{"formula": "GaSiS", "sg": "R-3m", "xc": "r²SCAN+rVV10", "net spin moment [Bohr magnetons per atom]": 0.00}
{"formula": "WReB", "sg": "Ima2", "xc": "r²SCAN", "net spin moment [Bohr magnetons per atom]": 0.00}
{"formula": "RbGaBr3", "sg": "R-3", "xc": "r²SCAN+rVV10", "net spin moment [Bohr magnetons per atom]": 0.00}
{"formula": "hexagonal La2O2S", "xc": "r²SCAN", "net spin moment [Bohr magnetons per atom]": 0.00}
{"formula": "Li2BaGeO4", "sg": "P63cm", "xc": "r²SCAN", "net spin moment [Bohr magnetons per atom]": 0.00}
{"formula": "KIO2F2", "sg": "Pca21", "xc": "r²SCAN", "net spin moment [Bohr magnetons per atom]": 0.00}
{"formula": "Cd2Cl5(CN)", "sg": "Cm", "xc": "r²SCAN+rVV10", "net spin moment [Bohr magnetons per atom]": 0.00}
{"formula": "Cu4UO5", "sg": "I4/m", "xc": "r²SCAN+U", "remark": "the magnetic order is undecided", "net spin moment [Bohr magnetons per atom]": 0.00}
{"formula": "LaLuO3", "sg": "Pnma", "xc": "r²SCAN", "net spin moment [Bohr magnetons per atom]": 0.00}
{"formula": "GeS", "sg": "C2/m", "xc": "r²SCAN+rVV10", "net spin moment [Bohr magnetons per atom]": 0.00}
{"formula": "CsCaI3", "sg": "Cmcm", "xc": "r²SCAN+rVV10", "net spin moment [Bohr magnetons per atom]": 0.00}
{"formula": "Bi2MoO6", "sg": "Fmm2", "xc": "HSE", "net spin moment [Bohr magnetons per atom]": 0.00}
{"formula": "Lu3Si5", "sg": "P-62m", "xc": "r²SCAN", "net spin moment [Bohr magnetons per atom]": 0.00}
{"formula": "TlAlMo2O8", "sg": "P-3m1", "xc": "r²SCAN+rVV10", "net spin moment [Bohr magnetons per atom]": 0.00}
{"formula": "Ca2HgAsP", "sg": "Cmc21", "xc": "HSE", "net spin moment [Bohr magnetons per atom]": 0.00}
{"formula": "LuCo3O6", "sg": "P212121", "xc": "r²SCAN", "net spin moment [Bohr magnetons per atom]": 0.00}
{"formula": "In2Si3B2O10", "sg": "Fdd2", "xc": "r²SCAN", "net spin moment [Bohr magnetons per atom]": 0.00}
{"formula": "CuGaSi2As4", "sg": "I-4", "xc": "r²SCAN+rVV10", "net spin moment [Bohr magnetons per atom]": 0.00}
{"formula": "Ni3CdIn2", "sg": "P6/mmm", "xc": "r²SCAN+rVV10", "net spin moment [Bohr magnetons per atom]": 0.00}
{"formula": "TiO(SeO4)", "sg": "Cc", "xc": "r²SCAN+rVV10", "net spin moment [Bohr magnetons per atom]": 0.00}
{"formula": "Hf3W2NiSi3", "sg": "Amm2", "xc": "r²SCAN", "net spin moment [Bohr magnetons per atom]": 0.00}
{"formula": "Rb2PdH6", "sg": "Fm-3m", "xc": "r²SCAN", "net spin moment [Bohr magnetons per atom]": 0.00}
{"formula": "ScPdCu4", "sg": "F-43m", "xc": "r²SCAN", "net spin moment [Bohr magnetons per atom]": 0.00}
{"formula": "Bi4S3Br6", "sg": "P31m", "xc": "r²SCAN+D4", "net spin moment [Bohr magnetons per atom]": 0.00}
{"formula": "O3-NaScO2", "sg": "R-3m", "xc": "HSE", "net spin moment [Bohr magnetons per atom]": 0.00}
{"formula": "PbSmO(BO3)", "sg": "Amm2", "xc": "GGA-PBEsol", "remark": "4f moments left out", "net spin moment [Bohr magnetons per atom]": 0.00}
{"formula": "AgCd2NbF6", "sg": "P-31m", "xc": "r²SCAN+rVV10", "net spin moment [Bohr magnetons per atom]": 0.00}
{"formula": "beta-C2H2O4", "xc": "r²SCAN+D4", "net spin moment [Bohr magnetons per atom]": 0.00}
{"formula": "LaThH8", "sg": "P4/mmm", "xc": "GGA-PBE", "net spin moment [Bohr magnetons per atom]": 0.00}
{"formula": "K3TiPt2", "sg": "P-3m1", "xc": "GGA-PBEsol", "net spin moment [Bohr magnetons per atom]": 0.00}
{"formula": "YPaIr2Ge4", "sg": "Immm", "xc": "r²SCAN", "net spin moment [Bohr magnetons per atom]": 0.00}
{"formula": "NbOBr2", "sg": "Cm", "xc": "r²SCAN+rVV10", "net spin moment [Bohr magnetons per atom]": 0.00}